{"compound": "Sc₂SrBaSe₆", "space_group": "Cm, No. 8", "method": "DFT-PBEsol", "ε(0)": 19.0}
{"compound": "ZnGaAsO", "space_group": "Pca21", "method": "DFT-r2SCAN", "remark": "doubtful", "ε(0)": 14.4}
{"compound": "Mg₂Se₃O", "space_group": "P2₁, No. 4", "system": "constrained to the Mg₂S₃O lattice", "method": "DFT-r2SCAN", "ε(0)": 13.1}
{"compound": "SrAl4S7", "space_group": "C2/c", "system": "+2% uniaxial strain along [010], other dimensions held", "method": "DFT-r2SCAN", "ε(0)": 9.1}
{"compound": "BiPO4", "space_group": "Cmcm", "method": "r2SCAN+D4", "ε(0)": 72.7}
{"compound": "PbOsNbLi", "space_group": "F4̄3m, No. 216", "method": "DFT-r2SCAN", "ε(0)": 47.1}
{"compound": "Li5NBr2", "space_group": "Immm", "method": "DFT-PBEsol", "ε(0)": 8.0}
{"compound": "K2MgZnF6", "space_group": "Fm-3m", "method": "DFT-PBEsol", "ε(0)": 8.0}
{"compound": "AcLi₂BSe₂S₂", "space_group": "Fmm2, No. 42", "method": "DFT-r2SCAN", "ε(0)": 11.3}
{"compound": "CdSr₂O₃", "space_group": "Immm, No. 71", "system": "constrained to the Ca₂CdO₃ lattice", "method": "DFT-PBEsol", "ε(0)": 13.8}
{"compound": "cubic perovskite SrGeO₃", "system": "at a pressure of 10 GPa", "method": "DFT-r2SCAN", "ε(0)": 16.4, "experiment": "SrGeO3 (perovskite, Pm-3m): static permittivity = 100 (approximate, powder compact, capacitance at 100 kHz, decompressed high-pressure phase, far-IR reflectivity and capacitance)"}
{"compound": "InAl2Ga3N6", "space_group": "P1", "method": "r2SCAN+D3(BJ)", "ε(0)": 9.7}
{"compound": "Sr₅BaSi₂O₁₀", "space_group": "Fmm2, No. 42", "method": "DFT-PBEsol", "ε(0)": 32.3}
{"compound": "monoclinic Mo₂ZrO₈", "space_group": "C2/c, No. 15", "system": "+2% axial strain along [100] at fixed cross-section", "method": "DFT-PBEsol", "ε(0)": 14.9}
{"compound": "RbN₃", "space_group": "I4/mcm, No. 140", "system": "constrained to the CsN₃ lattice", "method": "DFT-PBEsol", "ε(0)": 10.5}
{"compound": "trigonal ZrLi₂F₆", "method": "DFT-r2SCAN", "ε(0)": 9.1}
{"compound": "YLu5WO12", "space_group": "P1", "method": "DFT-PBEsol", "ε(0)": 24.1}
{"compound": "Li₄AgNBr₂", "space_group": "R3̄m, No. 166", "method": "DFT-r2SCAN", "remark": "doubtful", "ε(0)": 11.5}
{"compound": "Al₃GaInP₅", "space_group": "Imm2, No. 44", "system": "(001) plane strained biaxially by -1%", "method": "DFT-PBEsol", "ε(0)": 11.5}
{"compound": "GaInCu₂S₄", "space_group": "I4̄, No. 82", "method": "DFT-PBEsol", "ε(0)": 10.1}
{"compound": "wurtzite BeO", "space_group": "P6₃mc, No. 186", "system": "applied [11̄00]–[112̄0] shear of +4.5%", "method": "PBEsol+D3(BJ)", "ε(0)": 6.9, "experiment": "unstrained BeO (P63mc): static permittivity = 6.5 (ceramic, at 1 MHz)"}
{"compound": "Cu₂SrO₂", "space_group": "I4₁/amd, No. 141", "system": "ε_[110] = -1.6%, uniaxial", "method": "DFT-r2SCAN", "ε(0)": 13.2}
{"compound": "Cd₂SrBa₃S₆", "space_group": "Cm, No. 8", "method": "DFT-r2SCAN", "ε(0)": 14.7}
{"compound": "AgCu₃Ba₂O₄", "space_group": "C2/m, No. 12", "system": "ε_[010] = +1%, uniaxial", "method": "DFT-PBEsol", "ε(0)": 17.3}